[hybrid DFT (HSE06)] RbCsAgAu3P2 (Cm, No. 8): calculated electronic band gap = 1.4 eV